As3 Ge3 Rb1 (space group Pnma), point defect Te_{As}, 4c (0.12, 0.25, 0.42) | HSE06 | charge-state transition level (−1/+1) referenced to the VBM: 0.95 eV | charge-state transition level (−1/+1) under the CBM: 0.27 eV
B2 Cs1 O6 Ta1 (space group Pmn2₁), point defect Oᵢ, at the chemical potential limit most favorable to the defect | r2SCAN with HSE06 band edges | charge-state +2 formation energy (EF at the VB maximum): 0.11 eV | charge-state +1 formation energy (EF at the VB maximum): 0.74 eV | charge-state 0 formation energy (EF at the VB maximum): 2.25 eV | charge-state -1 formation energy (EF at the VB maximum): 4.53 eV | charge-state -2 formation energy (EF at the VB maximum): 6.46 eV
Zr₀.₈₇₅Nb₀.₁₂₅O₂ (space group P2₁/c), substitutionally disordered alloy | HSE06 | calculated bandgap energy: 1.80 eV
Mo1 O7 Te2 (space group P2₁/c), (001) face, O termination above MoO₂ | r2SCAN | energy of occupied surface states above the valence band maximum: 0.37 eV | tensile surface stress τ averaged over in-plane directions: -0.1 N/m